Relaxed structures from a DFT study of the etch step (*Ge)(*Si)GeCl2 + H(g) → (*Si)GeHCl2 + *Ge• (H• breaking the Ge-Ge back bond; once the site has reacted with 1 Cl2) on Si0.5Ge0.5(100)-(2×1), with one Cl on each dimer atom

They can include metastable forms, forms that only their symmetry keeps from distorting, and reference structures, such as a clean host or a free molecule. Many lattices were held, and may come from another functional. Learned potentials proposed many of the starting structures, and made any amorphous part.

A slab (10 Cl, 28 Ge, 17 H and 28 Si atoms, net moment 1 μB), relaxed in r2SCAN+rVV10 with the first 32 atoms held:
83
Lattice="11.0667 0 0 0 11.0667 0 0 0 25" pbc="T T F"
H 3.596 0.844 6.008
H 9.13 0.837 6.005
H 4.705 1.918 6.013
H 10.255 1.961 6.027
H 0.814 3.578 6.035
H 6.37 3.603 6.013
H 1.926 4.693 6.019
H 7.489 4.716 6.039
H 9.122 6.337 6.039
H 3.593 6.367 6
H 4.722 7.495 6.027
H 10.248 7.492 6.04
H 0.82 9.111 6.042
H 6.348 9.117 6.04
H 1.931 10.231 6.012
H 7.464 10.232 6.009
Ge 2.767 0 6.954
Ge 8.3 0 6.954
Si 0 2.767 6.954
Ge 5.533 2.767 6.954
Ge 2.767 5.533 6.954
Si 8.3 5.533 6.954
Si 0 8.3 6.954
Si 5.533 8.3 6.954
Si 1.383 1.383 8.337
Ge 6.917 1.383 8.337
Si 4.15 4.15 8.337
Ge 9.683 4.15 8.337
Si 1.383 6.917 8.337
Si 6.917 6.917 8.337
Ge 4.15 9.683 8.337
Ge 9.683 9.683 8.337
Si 2.73 2.79 9.662
Si 0.032 5.537 9.69
Ge 5.534 5.54 9.726
Ge 2.759 8.281 9.734
Si 8.281 8.29 9.708
Si 5.541 11.043 9.709
Ge 11.062 0.041 9.768
Ge 8.321 2.752 9.782
Ge 4.11 1.36 11.007
Si 1.342 4.126 11.054
Si 6.945 4.182 11.075
Ge 9.702 6.913 11.072
Si 1.407 9.694 11.065
Si 9.69 1.398 11.217
Ge 4.169 6.944 11.222
Ge 6.887 9.655 11.152
Ge 5.566 2.743 12.359
Si 8.25 5.574 12.42
Si 2.726 11.045 12.407
Si 11.062 2.821 12.505
Ge 2.716 5.451 12.514
Ge 0.113 8.312 12.485
Ge 8.317 11.039 12.615
Si 5.526 8.337 12.676
Si 1.402 1.392 13.732
Ge 4.205 4.088 13.846
Ge 9.633 4.244 13.873
Si 6.934 6.862 13.934
Si 9.77 9.608 13.895
Si 4.088 9.836 13.914
Ge 6.843 1.416 13.973
Ge 1.424 6.854 14.026
Si 0.04 0.052 15.065
Ge 3.206 2.243 15.08
Si 5.964 5.05 15.114
Ge 8.846 7.765 15.135
Si 4.972 0.539 15.179
Ge 7.72 3.372 15.161
Si 10.573 5.998 15.202
Ge 3.08 8.179 15.398
Cl 5.248 8.051 16.066
Cl 9.884 1.192 16.226
Cl 1.284 10.255 16.459
Cl 5.407 0.197 17.145
Cl 2.494 2.727 17.069
Cl 5.293 5.098 17.05
Cl 10.857 5.376 17.121
Cl 8.439 8.356 17.184
Cl 7.967 3.213 17.321
Cl 2.444 7.612 17.408
H 2.941 10.703 18.862

A slab (10 Cl, 28 Ge, 17 H and 28 Si atoms, net moment 1 μB), relaxed in r2SCAN+rVV10 with the first 32 atoms held:
83
Lattice="11.0667 0 0 0 11.0667 0 0 0 25" pbc="T T F"
H 3.596 0.844 6.008
H 9.13 0.837 6.005
H 4.705 1.918 6.013
H 10.255 1.961 6.027
H 0.814 3.578 6.035
H 6.37 3.603 6.013
H 1.926 4.693 6.019
H 7.489 4.716 6.039
H 9.122 6.337 6.039
H 3.593 6.367 6
H 4.722 7.495 6.027
H 10.248 7.492 6.04
H 0.82 9.111 6.042
H 6.348 9.117 6.04
H 1.931 10.231 6.012
H 7.464 10.232 6.009
Ge 2.767 0 6.954
Ge 8.3 0 6.954
Si 0 2.767 6.954
Ge 5.533 2.767 6.954
Ge 2.767 5.533 6.954
Si 8.3 5.533 6.954
Si 0 8.3 6.954
Si 5.533 8.3 6.954
Si 1.383 1.383 8.337
Ge 6.917 1.383 8.337
Si 4.15 4.15 8.337
Ge 9.683 4.15 8.337
Si 1.383 6.917 8.337
Si 6.917 6.917 8.337
Ge 4.15 9.683 8.337
Ge 9.683 9.683 8.337
Si 2.726 2.79 9.66
Si 0.035 5.529 9.696
Ge 5.53 5.546 9.738
Ge 2.761 8.279 9.742
Si 8.28 8.285 9.701
Si 5.529 11.046 9.7
Ge 0.013 0.035 9.765
Ge 8.318 2.758 9.782
Ge 4.095 1.356 11.002
Si 1.342 4.113 11.067
Si 6.939 4.181 11.085
Ge 9.702 6.909 11.067
Ge 6.87 9.65 11.121
Si 1.424 9.698 11.082
Si 9.712 1.411 11.19
Ge 4.162 6.949 11.253
Ge 5.551 2.718 12.36
Si 8.247 5.576 12.423
Si 2.737 11.055 12.438
Si 11.065 2.806 12.531
Ge 2.713 5.428 12.541
Ge 0.12 8.303 12.478
Ge 8.315 11.041 12.525
Si 5.535 8.368 12.698
Si 1.39 1.364 13.784
Si 9.708 9.604 13.808
Ge 6.867 1.384 13.913
Ge 4.197 4.038 13.869
Ge 9.634 4.249 13.877
Si 6.917 6.86 13.938
Ge 1.413 6.842 14.036
Si 4.127 9.899 13.963
Si 11.013 0.002 15.028
Ge 7.711 3.36 15.143
Si 5.954 5.036 15.109
Ge 8.824 7.786 15.107
Ge 3.129 2.28 15.186
Si 10.547 6.029 15.213
Ge 3.099 8.167 15.393
Si 4.374 0.287 15.821
Cl 5.308 8.13 16.08
Cl 9.874 1.187 16.23
Cl 0.946 9.889 16.386
Cl 6.129 0.503 16.869
H 3.475 10.777 16.851
Cl 2.206 3.044 17.004
Cl 5.295 5.127 17.046
Cl 8.458 8.423 17.15
Cl 10.803 5.549 17.173
Cl 8.059 3.336 17.296
Cl 2.561 7.602 17.435

A slab (10 Cl, 28 Ge, 17 H and 28 Si atoms, net moment 1 μB), relaxed in r2SCAN+rVV10 with the first 32 atoms held:
83
Lattice="11.0667 0 0 0 11.0667 0 0 0 25" pbc="T T F"
H 3.596 0.844 6.008
H 9.13 0.837 6.005
H 4.705 1.918 6.013
H 10.255 1.961 6.027
H 0.814 3.578 6.035
H 6.37 3.603 6.013
H 1.926 4.693 6.019
H 7.489 4.716 6.039
H 9.122 6.337 6.039
H 3.593 6.367 6
H 4.722 7.495 6.027
H 10.248 7.492 6.04
H 0.82 9.111 6.042
H 6.348 9.117 6.04
H 1.931 10.231 6.012
H 7.464 10.232 6.009
Ge 2.767 0 6.954
Ge 8.3 0 6.954
Si 0 2.767 6.954
Ge 5.533 2.767 6.954
Ge 2.767 5.533 6.954
Si 8.3 5.533 6.954
Si 0 8.3 6.954
Si 5.533 8.3 6.954
Si 1.383 1.383 8.337
Ge 6.917 1.383 8.337
Si 4.15 4.15 8.337
Ge 9.683 4.15 8.337
Si 1.383 6.917 8.337
Si 6.917 6.917 8.337
Ge 4.15 9.683 8.337
Ge 9.683 9.683 8.337
Si 2.713 2.819 9.667
Si 0.043 5.525 9.717
Ge 5.529 5.533 9.717
Ge 2.748 8.277 9.737
Si 8.303 8.28 9.689
Si 5.532 11.053 9.698
Ge 11.063 0.041 9.767
Ge 8.327 2.746 9.784
Ge 4.099 1.39 10.983
Si 1.337 4.118 11.134
Si 6.935 4.172 11.062
Ge 9.713 6.92 11.083
Si 1.4 9.695 11.071
Ge 6.909 9.654 11.088
Si 9.706 1.399 11.224
Ge 4.152 6.921 11.211
Ge 5.528 2.774 12.361
Si 8.265 5.539 12.393
Si 2.763 11.035 12.371
Ge 0.064 8.374 12.523
Si 0.026 2.736 12.596
Ge 2.701 5.491 12.602
Si 5.585 8.303 12.568
Ge 8.278 11.06 12.573
Si 4.251 9.846 13.703
Si 1.431 1.224 13.84
Ge 6.834 1.442 13.941
Ge 4.169 4.07 13.909
Ge 9.627 4.223 13.874
Si 6.92 6.816 13.859
Si 9.658 9.645 13.914
Ge 1.366 6.941 14.08
Si 5.011 0.472 15.123
Ge 3.235 2.159 15.113
Si 5.944 5.065 15.126
Ge 8.753 7.756 15.111
Ge 7.691 3.386 15.164
Si 10.505 6.012 15.193
Si 11.001 11.043 15.205
Ge 2.696 8.139 15.838
H 2.646 9.665 15.81
Cl 4.892 8.033 15.901
Cl 10.037 1.542 16.088
Cl 0.375 9.935 16.889
Cl 5.469 0.05 17.071
Cl 2.597 2.587 17.142
Cl 5.368 5.222 17.086
Cl 10.734 5.349 17.109
Cl 8.157 8.245 17.14
Cl 7.855 3.137 17.328
Cl 2.298 7.354 17.803

A slab (10 Cl, 28 Ge, 17 H and 28 Si atoms, net moment 1 μB), relaxed in r2SCAN+rVV10 with the first 32 atoms held:
83
Lattice="11.0667 0 0 0 11.0667 0 0 0 25" pbc="T T F"
H 3.596 0.844 6.008
H 9.13 0.837 6.005
H 4.705 1.918 6.013
H 10.255 1.961 6.027
H 0.814 3.578 6.035
H 6.37 3.603 6.013
H 1.926 4.693 6.019
H 7.489 4.716 6.039
H 9.122 6.337 6.039
H 3.593 6.367 6
H 4.722 7.495 6.027
H 10.248 7.492 6.04
H 0.82 9.111 6.042
H 6.348 9.117 6.04
H 1.931 10.231 6.012
H 7.464 10.232 6.009
Ge 2.767 0 6.954
Ge 8.3 0 6.954
Si 0 2.767 6.954
Ge 5.533 2.767 6.954
Ge 2.767 5.533 6.954
Si 8.3 5.533 6.954
Si 0 8.3 6.954
Si 5.533 8.3 6.954
Si 1.383 1.383 8.337
Ge 6.917 1.383 8.337
Si 4.15 4.15 8.337
Ge 9.683 4.15 8.337
Si 1.383 6.917 8.337
Si 6.917 6.917 8.337
Ge 4.15 9.683 8.337
Ge 9.683 9.683 8.337
Si 2.73 2.789 9.661
Si 0.033 5.536 9.69
Ge 5.534 5.539 9.727
Ge 2.758 8.281 9.735
Si 8.281 8.289 9.707
Si 5.542 11.043 9.709
Ge 11.06 0.042 9.768
Ge 8.321 2.752 9.781
Ge 4.109 1.359 11.006
Si 1.343 4.125 11.052
Si 6.944 4.18 11.076
Ge 9.701 6.911 11.071
Si 1.405 9.693 11.065
Si 9.69 1.4 11.217
Ge 4.17 6.944 11.221
Ge 6.892 9.656 11.153
Ge 5.564 2.741 12.359
Si 8.25 5.571 12.421
Si 2.725 11.043 12.405
Si 11.064 2.822 12.505
Ge 2.716 5.45 12.512
Ge 0.11 8.311 12.484
Ge 8.321 11.039 12.618
Si 5.53 8.336 12.673
Si 1.401 1.391 13.731
Ge 4.205 4.089 13.847
Ge 9.635 4.243 13.873
Si 6.934 6.861 13.934
Si 9.772 9.608 13.9
Si 4.09 9.834 13.909
Ge 6.843 1.414 13.972
Ge 1.421 6.851 14.022
Si 0.045 0.049 15.069
Ge 3.205 2.244 15.078
Si 5.967 5.048 15.113
Ge 8.845 7.765 15.139
Si 4.97 0.538 15.175
Ge 7.722 3.369 15.16
Si 10.572 5.998 15.203
Ge 3.081 8.171 15.386
Cl 5.246 8.052 16.071
Cl 9.9 1.185 16.245
Cl 1.304 10.251 16.453
Cl 5.298 5.096 17.05
Cl 5.399 0.196 17.143
Cl 2.493 2.727 17.067
Cl 10.851 5.37 17.121
Cl 8.428 8.358 17.186
Cl 7.964 3.204 17.32
Cl 2.437 7.576 17.389
H 3.118 10.24 18.896

A slab (10 Cl, 28 Ge, 17 H and 28 Si atoms, net moment 1 μB), relaxed in r2SCAN+rVV10 with the first 32 atoms held:
83
Lattice="11.0667 0 0 0 11.0667 0 0 0 25" pbc="T T F"
H 3.596 0.844 6.008
H 9.13 0.837 6.005
H 4.705 1.918 6.013
H 10.255 1.961 6.027
H 0.814 3.578 6.035
H 6.37 3.603 6.013
H 1.926 4.693 6.019
H 7.489 4.716 6.039
H 9.122 6.337 6.039
H 3.593 6.367 6
H 4.722 7.495 6.027
H 10.248 7.492 6.04
H 0.82 9.111 6.042
H 6.348 9.117 6.04
H 1.931 10.231 6.012
H 7.464 10.232 6.009
Ge 2.767 0 6.954
Ge 8.3 0 6.954
Si 0 2.767 6.954
Ge 5.533 2.767 6.954
Ge 2.767 5.533 6.954
Si 8.3 5.533 6.954
Si 0 8.3 6.954
Si 5.533 8.3 6.954
Si 1.383 1.383 8.337
Ge 6.917 1.383 8.337
Si 4.15 4.15 8.337
Ge 9.683 4.15 8.337
Si 1.383 6.917 8.337
Si 6.917 6.917 8.337
Ge 4.15 9.683 8.337
Ge 9.683 9.683 8.337
Si 2.738 2.773 9.682
Si 0.043 5.519 9.7
Ge 5.534 5.551 9.717
Ge 2.768 8.278 9.741
Si 8.257 8.299 9.684
Si 5.527 11.049 9.717
Ge 0.009 0.046 9.756
Ge 8.321 2.757 9.784
Ge 9.651 6.897 11.01
Ge 4.101 1.334 11.068
Si 1.368 4.115 11.087
Si 6.933 4.193 11.066
Si 1.411 9.699 11.058
Ge 6.874 9.656 11.142
Si 9.708 1.399 11.2
Ge 4.19 6.946 11.236
Ge 5.534 2.806 12.372
Si 8.255 5.562 12.417
Ge 0.011 8.342 12.37
Si 0.033 2.765 12.528
Ge 2.721 5.499 12.544
Si 2.738 10.971 12.49
Ge 8.291 0 12.564
Si 5.579 8.318 12.704
Si 1.408 1.309 13.813
Ge 9.68 4.232 13.836
Si 9.699 9.617 13.82
Ge 6.889 1.49 13.915
Ge 4.198 4.145 13.916
Ge 1.358 6.994 13.872
Si 6.987 6.861 13.973
Si 4.185 9.777 13.985
Si 5.057 0.626 15.125
Ge 3.218 2.244 15.083
Si 10.648 6.009 15.09
Ge 8.935 7.743 15.121
Si 0.007 10.981 15.081
Ge 7.791 3.393 15.157
Si 6.017 5.065 15.159
Ge 3.814 8.796 16.148
Cl 9.971 1.092 16.318
Cl 0.97 9.682 16.358
Cl 2.862 6.885 16.512
Cl 5.907 8.401 16.546
Cl 11.034 5.372 16.993
Cl 5.582 0.565 17.115
Cl 2.575 2.647 17.116
Cl 5.558 5.209 17.143
Cl 8.882 8.271 17.235
Cl 8.126 3.238 17.303
H 3.442 9.666 17.334

A slab (10 Cl, 28 Ge, 17 H and 28 Si atoms, net moment 1 μB), relaxed in r2SCAN+rVV10 with the first 32 atoms held:
83
Lattice="11.0667 0 0 0 11.0667 0 0 0 25" pbc="T T F"
H 3.596 0.844 6.008
H 9.13 0.837 6.005
H 4.705 1.918 6.013
H 10.255 1.961 6.027
H 0.814 3.578 6.035
H 6.37 3.603 6.013
H 1.926 4.693 6.019
H 7.489 4.716 6.039
H 9.122 6.337 6.039
H 3.593 6.367 6
H 4.722 7.495 6.027
H 10.248 7.492 6.04
H 0.82 9.111 6.042
H 6.348 9.117 6.04
H 1.931 10.231 6.012
H 7.464 10.232 6.009
Ge 2.767 0 6.954
Ge 8.3 0 6.954
Si 0 2.767 6.954
Ge 5.533 2.767 6.954
Ge 2.767 5.533 6.954
Si 8.3 5.533 6.954
Si 0 8.3 6.954
Si 5.533 8.3 6.954
Si 1.383 1.383 8.337
Ge 6.917 1.383 8.337
Si 4.15 4.15 8.337
Ge 9.683 4.15 8.337
Si 1.383 6.917 8.337
Si 6.917 6.917 8.337
Ge 4.15 9.683 8.337
Ge 9.683 9.683 8.337
Si 2.738 2.775 9.676
Si 0.037 5.532 9.69
Ge 5.536 5.543 9.729
Ge 2.766 8.278 9.738
Si 8.267 8.296 9.687
Si 5.54 11.041 9.715
Ge 11.063 0.049 9.762
Ge 8.32 2.755 9.784
Ge 4.099 1.322 11.045
Ge 9.659 6.899 11.025
Si 1.358 4.131 11.06
Si 6.936 4.178 11.083
Si 1.397 9.689 11.051
Ge 6.912 9.67 11.147
Si 9.692 1.403 11.216
Ge 4.191 6.955 11.235
Ge 5.554 2.742 12.367
Si 8.252 5.571 12.427
Ge 0.027 8.332 12.403
Si 0.012 2.812 12.5
Ge 2.716 5.487 12.526
Si 2.711 10.982 12.459
Ge 8.317 11.059 12.63
Si 5.583 8.351 12.677
Si 1.389 1.372 13.749
Ge 4.208 4.109 13.853
Ge 9.653 4.236 13.86
Ge 1.328 6.936 13.904
Si 9.773 9.624 13.891
Ge 6.832 1.423 13.987
Si 6.985 6.888 13.964
Si 4.131 9.78 13.958
H 4.083 6.612 14.849
Si 0.073 0.008 15.105
Ge 3.191 2.262 15.057
Si 5.992 5.069 15.108
Si 4.95 0.567 15.203
Ge 7.743 3.377 15.165
Si 10.601 6.008 15.161
Ge 8.913 7.773 15.155
Ge 3.779 7.967 15.518
Cl 9.905 1.115 16.291
Cl 5.729 8.431 16.445
Cl 1.357 10.154 16.402
Cl 2.487 2.773 17.041
Cl 5.385 5.233 17.055
Cl 10.973 5.386 17.063
Cl 5.335 0.485 17.209
Cl 8.794 8.368 17.242
Cl 8.033 3.256 17.318
Cl 2.639 7.462 17.265

A slab (10 Cl, 28 Ge, 17 H and 28 Si atoms, net moment 1 μB), relaxed in r2SCAN+rVV10 with the first 32 atoms held:
83
Lattice="11.0667 0 0 0 11.0667 0 0 0 25" pbc="T T F"
H 3.596 0.844 6.008
H 9.13 0.837 6.005
H 4.705 1.918 6.013
H 10.255 1.961 6.027
H 0.814 3.578 6.035
H 6.37 3.603 6.013
H 1.926 4.693 6.019
H 7.489 4.716 6.039
H 9.122 6.337 6.039
H 3.593 6.367 6
H 4.722 7.495 6.027
H 10.248 7.492 6.04
H 0.82 9.111 6.042
H 6.348 9.117 6.04
H 1.931 10.231 6.012
H 7.464 10.232 6.009
Ge 2.767 0 6.954
Ge 8.3 0 6.954
Si 0 2.767 6.954
Ge 5.533 2.767 6.954
Ge 2.767 5.533 6.954
Si 8.3 5.533 6.954
Si 0 8.3 6.954
Si 5.533 8.3 6.954
Si 1.383 1.383 8.337
Ge 6.917 1.383 8.337
Si 4.15 4.15 8.337
Ge 9.683 4.15 8.337
Si 1.383 6.917 8.337
Si 6.917 6.917 8.337
Ge 4.15 9.683 8.337
Ge 9.683 9.683 8.337
Si 2.737 2.777 9.674
Si 0.036 5.532 9.689
Ge 5.536 5.542 9.73
Ge 2.765 8.278 9.738
Si 8.269 8.296 9.688
Si 5.541 11.041 9.714
Ge 11.062 0.048 9.763
Ge 8.32 2.756 9.784
Ge 4.099 1.325 11.038
Ge 9.66 6.898 11.028
Si 1.356 4.131 11.058
Si 6.937 4.178 11.083
Si 1.398 9.689 11.051
Ge 6.914 9.67 11.148
Si 9.691 1.404 11.216
Ge 4.189 6.956 11.233
Ge 5.554 2.739 12.364
Si 8.25 5.57 12.43
Ge 0.03 8.332 12.407
Si 0.01 2.814 12.5
Ge 2.715 5.485 12.523
Si 2.712 10.988 12.453
Ge 8.32 11.058 12.634
Si 5.582 8.352 12.674
Si 1.39 1.375 13.745
Ge 4.208 4.108 13.849
Ge 9.649 4.233 13.864
Ge 1.325 6.93 13.909
Si 9.779 9.627 13.897
Si 4.126 9.782 13.95
Ge 6.827 1.418 13.987
Si 6.982 6.889 13.964
H 4.079 6.601 14.825
Si 0.081 0.015 15.11
Ge 3.19 2.266 15.056
Si 5.988 5.071 15.108
Si 4.943 0.565 15.206
Ge 7.733 3.374 15.168
Si 10.591 6.009 15.166
Ge 8.908 7.779 15.156
Ge 3.741 7.953 15.484
Cl 9.915 1.125 16.292
Cl 5.691 8.425 16.427
Cl 1.373 10.173 16.408
Cl 2.483 2.783 17.038
Cl 5.378 5.232 17.053
Cl 10.938 5.381 17.072
Cl 5.327 0.478 17.211
Cl 2.608 7.44 17.238
Cl 8.769 8.375 17.242
Cl 8.006 3.23 17.323
